With r2SCAN+rVV10, we obtain for the reaction Si-C + CH3OH → Si-OCH3 + H-C of one molecule with one Si-C bond in amorphous hydrogenated silicon carbide (a-SiC:H) containing 42 at.% hydrogen (Si40C44H60 model) (at one 1.88 Å bond picked as typical, with the attacked Si bonded to 3 C and 1 Si, and the leaving C to 2 H and 2 Si at angles of 101°, 113° and 116° to the bond, in the product) (remark: the glass is a bond-switching model) a Bader charge on the attacked Si atom of 2.15 e, a Bader effective charge of the departing C atom of -0.72 e, a Bader charge of the molecule-derived O of -1.43 e and a net atomic charge of the transferred H from Bader analysis of 0.05 e.
With r2SCAN meta-GGA, we obtain for an In atom (bonded to 5 O; 2.61 Å from the defect) at interstitial H (charge +1; as a hydroxyl; nearest metals In at 2.6 Å, In at 2.6 Å, In at 2.6 Å, In at 2.8 Å and In at 3.4 Å) in amorphous In-Zn oxide (In:Zn = 5:1) (remark: such values missed their lab check, which had only other elements; a learned potential made the glass) a ¹¹⁵In quadrupole coupling C_Q (eQV_zz/h) of 170 MHz and a quadrupole asymmetry parameter η of 0.53.
With r2SCAN+rVV10//rev-vdW-DF2, we obtain for the reaction Al(CH3CH(CH2)CH3)3Cl* + NiCl* → Al(CH3CH(CH2)CH3)2Cl* + Ni(CH3CH(CH2)CH3)Cl* on Al-terminated Ni2Al3(10-11) (remark: this method puts whole depositions too far uphill) an energy change of the surface reaction, each species adsorbed on its own of -0.60 eV.
With HSE06 hybrid DFT, we obtain for the Ca-Cl pair (Ca_{Al}–Cl_{O}) in alpha-Al2O3 (most stable configuration of each charge state) (remark: not checked against measurements) a (+/2+) charge transition level above the VBM of 0.32 eV, a ∂(ε(+2/+1) − E_VBM)/∂P of -9 meV/GPa and a d[E_C − ε(+2/+1)]/dP of 61 meV/GPa.
With r2SCAN meta-GGA, we obtain for a Ga atom (bonded to 4 O; 3.38 Å from the defect) at an O vacancy holding one H (charge -1; as H on metal; the missing O was bonded to 3 Ga; nearest metals Ga at 1.6 Å, Ga at 1.7 Å, Ga at 2.1 Å, Ga at 3.4 Å and Ga at 3.5 Å) in amorphous mixed oxide of indium, gallium and zinc in the atomic proportions 1:4:1 (remark: not checked against measurements; a learned potential made the glass; metals trap two of the electrons, and in HSE06 such forms are almost never as stable as charge +1; without the cell's charged background, about 0.2 eV higher per unit of positive charge; with the core hole its sign may differ) a Ga 1s binding energy shift in the initial-state approximation, relative to the Ga mean in the pristine film of 0.07 eV and a defect-induced initial-state shift in the Ga 1s binding energy of the same atom of 0.01 eV.
With DFT-LDA, we obtain for yttrium-doped tetragonal Hf0.5Zr0.5O2 (space group P42/nmc) with Y on 12.5% of its cation sites and compensating vacancies on 3.12% of its O sites (in-plane lattice fixed to the polar phase's (111) plane at 0% biaxial strain, most stable orientation of this phase, one Hf14Zr14Y4O62 special quasirandom structure) (remark: the same calculation in r2SCAN+rVV10 missed its lab check; the tetragonal cell is distorted, and is tetragonal only on average) an energy above the polar Pca2_1 film of -32.0 meV per formula unit.
With HSE06 hybrid DFT, we obtain for the Nb-Sc pair (Nb_{Hf}–Sc_{Hf}) in monoclinic HfO2 [P21/c] (charge -1, spin 1/2, about C1 symmetry, nucleus: O with 1 Nb at 1.96 Å, 1 Hf at 2.10 Å and 1 Sc at 2.10 Å, 1.96 Å from the atom with the most spin) an isotropic ¹⁷O hyperfine constant A_iso of 4.07 MHz, an anisotropic ¹⁷O hyperfine coupling constant b (A∥ = a + 2b) of -4.68 MHz, a ¹⁷O quadrupole coupling constant of 1.68 MHz, a η of 0.41, a net unpaired spin inside the atomic Voronoi polyhedron of 0.028 electrons and a s-orbital spin population in the atom's PAW sphere of -0.001 electrons.
Calculations on (Zn, Hf) co-doped layered hexagonal AlN with 8.33% Zn and 8.33% Hf on the cation sites, layers held flat (in-plane cell vectors of the wurtzite phase's (0001) plane scaled by +3% biaxial strain, one special quasi-random Al40Zn4Hf4N48 cell) with r2SCAN meta-GGA (remark: not checked against measurements) yield an a of 3.261 Å and a lattice constant c of 4.377 Å.
With B3LYP-D4/C-PCM, we obtain for the second TS of Si-N bond breaking in the Si₃N₄ model cluster Si(NH2)2(OH)-N(SiH3)2 by OH⁻ together with N(CH3)4⁺ in aqueous solution (3 further explicit waters, etchant at 1 mol/L, its parts already together, associative path; at this point: Si-N breaks and H transfer) a Si–N_LG distance (LG: leaving group) of 2.433 Å and an absolute value of the imaginary frequency of 173 cm^-1.
Calculations on the transition state in the aqueous cleavage of the Si-H bond of Si-H at a corner of a ten-atom cage cut from silicon and capped with H, as on a (111) face (a cluster model of silicon) by HF2⁻ with NH4⁺ (3 further explicit waters, etchant at 1 mol/L, its parts already together, direct path with no adduct; at this point: Si-F forms, Si-H breaks and H transfer) with B3LYP-D4/C-PCM yield a Si–H_LG distance (LG: leaving group) of 1.726 Å, an absolute value of the imaginary frequency of 434 cm^-1, a length of the forming Si–F bond of 1.713 Å and a forming bond–leaving group bond angle of 81 degrees.
Calculations on the Al-vacancy pair (Al_{La}–Va_{O}) in hexagonal La2O3 [P-3m1] (charge -1, spin 1/2, on the O site with 4 La at a mean 2.39 Å, about Cs symmetry, nucleus: La with 7 O at 2.36 to 2.83 Å, 3.79 Å from the atom with the most spin, mean of 2 alike) with PBEsol on HSE06 geometries yield a net unpaired spin inside the atomic Voronoi polyhedron of 0.034 electrons.
Calculations on the elementary step AlH2(CH3)* → AlH2* + CH3* over Al/Cu-terminated η2-CuAl(001) with lattice axes ordered b < c < a with optB88-vdW//rev-vdW-DF2 (remark: the same calculation in rev-vdW-DF2 missed its lab check) yield an activation barrier relative to the adsorbed reactant of 0.84 eV and a transition-state energy relative to the gas-phase reactant of -1.39 eV.
Calculations on the ionization of [As(H3SiO4)(OH)2] in water to its conjugate base [As(H2SiO4)(OH)2]⁻ and H⁺ (ligand, in any protonation state: silicate) with ωB97M-V/C-PCM//B3LYP-D4 with no outer waters and a literature proton hydration energy (remark: the same calculation in ωB97M-V/SMD missed its lab check) yield an acid ionization constant (pK_a) at 25 °C of 11.5.
Calculations on interstitial H near the interface of pseudomorphic Al0.5Ga0.5N on GaN(0001) (5.3 Å into the GaN from interface 1, the Ga face, (0001), of GaN against Al0.5Ga0.5N, bonded to 1 N at charge +1, bonded to 3 Ga at charge -1, Fermi level at the VBM of GaN, against H2 molecules) with r2SCAN meta-GGA (remark: one site in one model; its depth differs with its charge; not checked against measurements) yield a formation energy of the defect with charge q = +1 of -0.16 eV.
With DD-PBE0 on HSE06 geometries, we obtain for In-site Mn (Mn_{In}) in ZB InP (charge -1, spin 5/2, about Td symmetry, nucleus: P with 4 In at 2.55 to 2.57 Å, 4.89 Å from the atom with the most spin, mean of 12 alike) a net unpaired spin inside the atomic Voronoi polyhedron of 0.001 electrons.
Calculations on the reaction Ru(CH2CHCH2)2(cod)* → Ru(cyclo[CCH2CH2CHCHCH2CH2CH])(CH2CHCH2)2* + H* on Ru(0001) precovered with 1.9 CH2CHCH2 per nm² (1.59 nm² cell, cod: 1,5-cyclooctadiene) with rev-vdW-DF2 (remark: this method missed its lab check on clean surfaces' barriers; the barrier may be too high, as the path starts above the reactants' lowest state; any barrier to entering the layer is left out) yield a transition-state energy relative to the gas-phase reactant of 0.02 eV.
Calculations on Mg on Al's site next to Mg on Al's site in wurtzite AlN [P63mc] (charge -1, spin 1/2, about Cs symmetry, nucleus: Mg with 4 N at 1.99 to 2.14 Å, part of the defect, 2.14 Å from the atom with the most spin) with r2SCAN on HSE06 geometries (remark: the isotropic part lacks core polarization) yield an A_iso(²⁵Mg) of 4.92 MHz and a b(²⁵Mg) = (A∥ − a)/2 of -1.64 MHz.
Calculations on an O atom (of a hydroxyl; neighbours Ga at 2.08 Å (which has 5 O), Ga at 2.13 Å (5 O), In at 2.20 Å (6 O); H at 1.000 Å; 1.0 Å from the defect) at interstitial H (charge +1; as a hydroxyl; nearest metals In at 2.5 Å, In at 2.5 Å, In at 2.7 Å, Ga at 2.7 Å and Ga at 2.7 Å) in amorphous In-Ga oxide (In:Ga = 1:2) with r2SCAN ΔSCF (remark: a learned potential made the glass; without the cell's charged background, about 0.2 eV higher per unit of positive charge) yield an O 1s core-level shift (CLS) from the mean O binding energy in the pristine film of 0.99 eV.
With transition-state theory with Eckart tunneling on ωB97M-V//ωB97X-D3(BJ), we obtain for the gas-phase reaction Al(C2H5)(CH3O)2 + CH3OH → Al(CH3O)3 + C2H6 (remark: this method missed its lab check on rates; overstated, as the saddle lies below the reactants) a log10(k_∞/cm³ molecule⁻¹ s⁻¹) at 100 °C of -13.3, a log10(k_∞/cm³ molecule⁻¹ s⁻¹) at 200 °C of -13.6, a log10(k_∞/cm³ molecule⁻¹ s⁻¹) at 300 °C of -13.7 and a log10(k_∞/cm³ molecule⁻¹ s⁻¹) at 400 °C of -13.8.
Calculations on the TS of the protolysis GeH4(g) + PH3(g) → GeH3PH2(g) + H2(g) (reaction path with 2S+1 = 1) with ωB97X-D3(BJ) yield a hydrogen–hydrogen separation in the developing bond of 1.12 Å and a MBO of the forming H–H bond of 0.33.
Calculations on Hf on Ge's site next to P on Ge's site in alpha-quartz GeO2 [P3121] (charge 0, spin 1/2, about C1 symmetry) with r2SCAN on HSE06 geometries (remark: this charge is never the stable one) yield a total spin-up minus spin-down population of the Ge atoms of 0.54 electrons, a total spin-up minus spin-down population of the Hf atoms of 0.01 electrons, a total spin-up minus spin-down population of the O atoms of 0.45 electrons and a total spin-up minus spin-down population of the P atoms of 0.00 electrons.
Calculations on cerium-doped HfO2 in the polar Pca2_1 phase, Ce on 12.5% of cation sites ((001) film, -2% biaxial strain, one Hf28Ce4O64 SQS) with DFT (PBEsol) (remark: not checked against measurements) yield an average low-frequency dielectric constant at constant strain of 23.5, an out-of-plane static relative permittivity of the film, strain-clamped of 25.2, an ε_∞ (mean) of 5.51, a static dielectric tensor component ε_11 at fixed strain, with 1 along the long axis a of 20.7, an ε_b at fixed strain (static) of 24.5 and a clamped static relative permittivity along the polar axis c of 25.2.
With DD-PBE0 on HSE06 geometries, we obtain for O-site S (S_{O}) in B4 ZnO (charge +1, spin 1/2, about C1 symmetry, nucleus: O with 4 Zn at 1.96 to 1.98 Å, 3.24 Å from the atom with the most spin) (remark: this charge is never the stable one; not fully relaxed; probably depends on the cell's size; sensitive to the k-mesh) a ¹⁷O quadrupole coupling constant of -1.04 MHz and a net unpaired spin inside the atomic Voronoi polyhedron of 0.031 electrons.
With a mean-field microkinetic model on rev-vdW-DF2 (worse than guessing on published processes), we obtain for thermal ALD of Ni on Ni(111) from Ni(EtCp)2, then O3, then H2 (doses: 10 Pa for 2 s then 100 Pa for 10 s then 100 Pa for 10 s, with 5 s purges) (remark: this model missed its lab check; may miss an oxide, with no Hubbard U; the model has no sink for the precursor's carbon, so any that stays limits growth; the precursor may go on decomposing, so the real window may end far lower; the film may be impure; the window has gaps) an ALD window lower temperature limit, 50–400 °C scan of 125 °C.